Simulation summary

When a (010)-oriented film of Ta₅Sn (≈14-Å-thick layer, film plane {110} in the underlying cubic frame, outermost Ta exchanged for W) is calculated with optB88-vdW, the computed electronic band gap is 0.00 eV.

When Eu₃Cu₂Zn₂P₄ (space group P3̄m1) is calculated with GGA-PBEsol, the average DOS within approximately ±0.4 eV of the Fermi level is 1.746 states/eV per atom, the near-EF spin polarization is 94.55 % and the largest atomic spin magnetic moment is 6.768 μB.

We ran r²SCAN on Cu on the Ni site (next to 1 La, 4 Ni, 3 Sn and 3 Y) in LaYNi₄Sn₂ (space group P6̄m2) (1/16 substitution) and found that its average DOS within approximately ±0.4 eV of the Fermi level is 0.692 states/eV per atom.

When VGa₂ (space group Fddd) is calculated with MACE-MPA-0 (machine-learned potential), the ΔHf is -0.13 eV per atom.

We ran HLE17 on Mg₃PdAl₃Ge₂ (space group P6̄2m) and found that its average DOS within approximately ±0.4 eV of the Fermi level is 0.251 states/eV per atom.

When a (112̄0)-oriented surface of Cr₂GaC (space group R3̄m) (film 8.5 angstroms in thickness) is calculated with HSE12, the net magnetization is 1.36 Bohr magnetons per atom.

When Pd₂AuCu₂ (space group C2/m) is calculated with HSE, the computed electronic band gap is 0.00 eV.

We ran HSE on a (001)-oriented surface of ScAgTe₂ (space group P4̄2₁m) (film 13.7 angstroms in thickness) and found that its surface formation energy is 0.29 J m-2.

We ran r2SCAN+SOC on a neutral Y vacancy (14-fold site) in Y4O (space group Pm-3m) (35-atom cell, Y-rich) (remark: doubtful: it includes the strain energy of another functional's geometry) and found that its defect formation energy is 1.65 eV.

When a (112̄0)-oriented surface of Hg₂Zn₃Se₃Te₂ (space group R3m) (film 4.2 angstroms in thickness) is calculated with HSE, the EA is 3.42 eV.

When a substitutional Mo atom in Ge (space group P3̄m1) (1/36 substitution) is calculated with PET-OMat-S+D3(BJ) (machine-learned potential), the substitution energy E_sub is 3.20 eV.

When neutral interstitial Ti in HfTiN (space group P3m1) (27-site supercell) is calculated with SG4, the average DOS within approximately ±0.4 eV of the Fermi level is 0.564 states/eV per atom.

We ran HSE on a (110)-oriented surface of MgRhSb (space group F4̄3m) (film 10.9 angstroms in thickness) (remark: doubtful: it includes the strain energy of another functional's geometry) and found that its surface formation energy is 1.04 J m-2.

When a (110) film of TaPt (about 9 Å thick ({11-22} on the underlying hexagonal axes), with Pd for the outermost Pt) is calculated with GGA-PBEsol, the computed electronic band gap is 0.00 eV.

When Pd₄Pt₄Si (space group Cm) is calculated with r²SCAN, the ΔHf is -0.19 eV per atom.

We ran r²SCAN on a neutral Nb vacancy (next to 6 Mo, 6 Nb and 2 W) in Nb5W2Mo5 (space group C2/m) (36-atom cell) and found that its average DOS within approximately ±0.4 eV of the Fermi level is 0.665 states/eV per atom.

When Br on the S site (site 3 of 5) in Zr₂Sn₃S₅Se₅ (space group P3m1) (1/15 substitution) is calculated with LDA (remark: doubtful: it includes the strain energy of another functional's geometry), the substitution energy E_sub is -0.24 eV.

When the (010) surface of InGaP2 (space group Cm) (4.0 Å film) is calculated with HSE, the EA is 3.39 eV.

When a 2D sheet of MgTeMoO₆ (space group P2₁2₁2) (1L) is calculated with r2SCAN+rVV10, the mean nearest-neighbour distance is 1.840 Å, the thickness between the outermost atoms is 7.553 Å, the unit-cell parameter a is 4.988 Å and the b-axis length is 5.275 Å.

We ran r²SCAN on Lu on the Mg site in cubic MgO₂ (1/16 substitution) and found that its unit-cell parameter a is 4.874 Å, its avg. dopant–NN distance (6 neighbors) is 2.199 Å and its relative change in mean atomic volume is 2.498 %.

We ran LDA on Zr₅Ga₃ (space group P6₃/mcm) and found that its average DOS within approximately ±0.4 eV of the Fermi level is 1.017 states/eV per atom.

We ran PET-OMAD-S (machine-learned potential) on Te on the Ta site (site 2 of 2) in 6R-TaS₂ (1/8 substitution) (remark: doubtful: it includes the strain energy of another functional's geometry) and found that its substitution energy E_sub is 4.90 eV.

We ran PET-OMat-S (machine-learned potential) on Rh₃Ga (space group Pm3̄m) and found that its G_VRH is 61.33 GPa, its aggregate Young's modulus Y (VRH) is 167.5 GPa, its elastic tensor component C11 is 242.5 GPa, its elastic tensor component C12 is 190.7 GPa, its elastic tensor component C44 is 107.8 GPa and its Hill-averaged Poisson ratio is 0.366.

We ran r²SCAN on I substituting for Se (3-fold site) in Na2TaVSe4 (space group P-6m2) (1 in 16) (remark: doubtful) and found that its total spin magnetic moment of the cell is 9.004 μB and its largest atomic spin magnetic moment is 2.178 μB.